DFT results

Calculations on the reaction Al(acac)* → Al* + acac* on Ru(10-15) (acac: acetylacetonate) with r²SCAN+rVV10//rev-vdW-DF2 (remark: this method puts whole depositions too far uphill) yield a reaction energy (each species adsorbed separately) of 0.39 eV.
Calculations on the reaction CH2CHCH2* + O* → CH2CHCH* + OH* on Mo(110) with RPBE//rev-vdW-DF2 (remark: not checked against measurements) yield a reaction energy (each species adsorbed separately) of 0.76 eV.
Calculations on the reaction SiN(C(CH3)(NCH(CH3)2))(CH(CH3)2)* → iPr-amd* + Si* on Cu(111) (iPr-amd: N,N'-diisopropylacetamidinate) with optB88-vdW//rev-vdW-DF2 (remark: not checked against measurements) yield a reaction energy (each species adsorbed separately) of 0.68 eV.
Calculations on the elementary step AlH(CH3)Cl* + * → Al(CH3)Cl* + H* on Al3Ta(110) with Al termination with r²SCAN+rVV10//rev-vdW-DF2 (remark: this method puts whole depositions too far uphill) yield a reaction energy (each species adsorbed separately) of 0.70 eV.
With rev-vdW-DF2, we obtain for Si2H6(a) → SiH3SiH2(a) + H(a) on Si-terminated C54-TiSi2(111) with 8.8 atoms/nm² of predeposited Si (1.36 nm² cell) (remark: not checked against measurements) a reaction energy (each species adsorbed separately) of -0.63 eV.
Calculations on the reaction CH3NHCH2CH2N(CH3)CH3* → CH3N(CH3)CH2CH2NCH3* + H* on Ni/Si-terminated NiSi(111) with optB88-vdW//rev-vdW-DF2 (remark: not checked against measurements) yield a reaction energy (each species adsorbed separately) of -0.77 eV.
With r²SCAN+rVV10//rev-vdW-DF2, we obtain for the surface reaction CHCHCHC* + O* ⟶ CCHCHC* + OH* on the Ir(111) slab (remark: not checked against measurements) a reaction energy (each species adsorbed separately) of -0.06 eV.
Calculations on the reaction Si-N + NH3 → Si-NH2 + H-N of one molecule with one Si-N bond in Si3N4 with an amorphous structure (lowest found in a search over such bonds) with r²SCAN on r²SCAN+rVV10 geometries (remark: the same calculation in r2SCAN+rVV10 missed its lab check on reaction energies; a learned potential made the glass; the attacked bond doesn't fully break) yield a reaction energy (from the free gas and the empty glass, negative if favourable) of 0.05 eV.
With rev-vdW-DF2 on r²SCAN+rVV10 geometries, we obtain for the reaction Si-O + NH3 → Si-NH2 + H-O of one molecule with one Si-O bond in phosphosilicate glass with one P to eight Si (modelled as Si32P4O74) (at one 1.63 Å bond picked for a low transition state and for a low product, with the attacked Si bonded to 4 O, and the leaving O to 1 P and 1 Si at an angle of 155° to the bond) (remark: the same calculation in r2SCAN+rVV10 missed its lab check on reaction energies; the glass is a bond-switching model) a reaction energy (from the free gas and the empty glass, negative if favourable) of -0.30 eV.
With HSE06-D3(BJ)//r²SCAN+rVV10, we obtain for the reaction O-H* + MoCl5 → O-MoCl4* + HCl on amorphous HfO2 with 6.7 OH per nm² (1.19 nm² cell) (remark: not checked against measurements; one patch of a glass that a learned potential made) a reaction energy (from the separated reactants to the separated products, with the surface annealed) of -2.39 eV.
Calculations on the reaction Al(CH3CH(CH3)O)(N(CH3)2)2* → Al(N(CH3)2)2* + CH3CH(CH3)O* on Al-terminated γ-TiAl(110) with optB88-vdW//rev-vdW-DF2 (remark: this method puts whole depositions too far uphill) yield a reaction energy (each species adsorbed separately) of 0.09 eV.
With optB88-vdW//r²SCAN+rVV10, we obtain for the reaction O-H* + Ru(dmpd)2 → O-Ru(dmpd)* + Hdmpd (Ru(dmpd)2 = bis(2,4-dimethylpentadienyl)ruthenium) on amorphous SiO2 with a methylated surface, used as a model of SiOCH, having 2.8 Si-CH3 and 1.4 OH per square nanometer (1.45 nm² cell) (remark: not checked against measurements; one patch of a glass that a learned potential made; the slab may have a lower form) a reaction energy (from the separated reactants to the adsorbed products) of -0.90 eV, a reaction energy (from the separated reactants to the separated products) of 0.74 eV and a desorption energy of the gaseous product of 1.64 eV.
Calculations on the reaction NbCp(CO)4* → NbCp(CO)3* + CO* on Si-terminated NbSi2(10-12) with optB88-vdW//rev-vdW-DF2 (remark: this method puts whole depositions too far uphill; the surface itself rearranges) yield a reaction energy (each species adsorbed separately) of -1.44 eV.
With r²SCAN+rVV10//rev-vdW-DF2, we obtain for the reaction CH3Cl* → CH3* + Cl* on Si-terminated tetragonal MoSi2(112) (remark: not checked against measurements) a reaction energy (each species adsorbed separately) of -2.60 eV.
Calculations on the reaction [C5H7O2]* + HfCp2Cl2 → Cl* + [C5H7O2]Hf(C5H5)2Cl* (HfCp2Cl2 = dichlorobis(cyclopentadienyl)hafnium) at a full inhibitor layer of acetylacetone (enol) (bound by Hacac → C5H7O2* + ½ H2; 2.7 per nm²) on bare W(110) surface (1.48 nm² cell) with rev-vdW-DF2//r²SCAN+rVV10 (remark: not checked against measurements) yield a reaction energy (from the separated reactants to the adsorbed products) of 0.17 eV.
Calculations on the reaction Al(CH3)2* + RhCl3* → Al(CH3)2Cl* + RhCl2* on Rh(111) with r²SCAN+rVV10//rev-vdW-DF2 (remark: this method puts whole depositions too far uphill; the slab's lower magnetic state isn't used) yield a reaction energy (each species adsorbed separately) of -0.17 eV.
Calculations on the decomposition of adsorbed Mo(NH2)Cl4 to adsorbed MoCl4 and NH2 over the Mo/N-terminated (001) surface of β-Mo2N with r²SCAN+rVV10//rev-vdW-DF2 (remark: this method puts whole depositions too far uphill; may include the slab's own magnetism) yield a reaction energy (each species adsorbed separately) of -0.33 eV.
Calculations on the etch step H(g) → H (on the site's own Si), with the surface's Ge-Si parted (the first reaction of H• near the Si-Si dimer bond of (*Ge)2(*SiH)SiH; Ge in place of two of the site's Si neighbours) on Si(100)-(2×1), with one H on each dimer atom (1.18 nm² cell) with HSE06-D3(BJ)//r²SCAN+rVV10 with a ωB97M-V cluster correction (remark: not checked against measurements) yield a reaction energy (from the separated reactants to the product) of -1.18 eV.
Calculations on the surface reaction SiH2I* → SiH2* + I* on the Si-terminated MnP-type RhSi(011) surface (axes b < a < c) with optB88-vdW//rev-vdW-DF2 (remark: not checked against measurements) yield a reaction energy (each species adsorbed separately) of -0.09 eV.
With optB88-vdW//rev-vdW-DF2, we obtain for the reaction CHCHC(O)CHCCHC* → CCHCCHCO* + C2H2* on Ni(111) (remark: not checked against measurements) a reaction energy (each species adsorbed separately) of -0.34 eV.
With RPBE//rev-vdW-DF2, we obtain for conversion of adsorbed cyclic CCCHCHCH into adsorbed CCHCHCHC on TaSi2(10-12) with Si termination (remark: not checked against measurements; the surface itself rearranges) a reaction energy (each species adsorbed separately) of 0.14 eV.
Calculations on Al(CH3)3Cl(ads) → Al(CH3)3(ads) + Cl(ads) on Al3Sc(111) with mixed Al/Sc termination with RPBE//rev-vdW-DF2 (remark: this method puts whole depositions too far uphill; an adsorbate has partly split) yield a reaction energy (each species adsorbed separately) of -0.27 eV.
Calculations on Al(CH3)3Cl(ads) → Al(CH3)3(ads) + Cl(ads) on IrAl(110) with mixed Al/Ir termination with RPBE//rev-vdW-DF2 (remark: this method puts whole depositions too far uphill; a bond is so stretched that an adsorbate may be little more than its pieces) yield a reaction energy (each species adsorbed separately) of -0.57 eV.
With r²SCAN+rVV10, we obtain for the reaction O-H* + hexyne → O-(hexyne·H)* (hexyne = 3-hexyne) on O-covered TiN(111) (1 ML O in the sites the next N layer would occupy), 1/3 of the O carrying H (0.93 nm² cell) (remark: not checked against measurements) a reaction energy (from the separated reactants to the adsorbed products) of -1.40 eV.